## MnAl2Ga [P42/mnm]
MACE-MPA-0 (machine-learned potential) results
volume per atom: 16.1 Å³/atom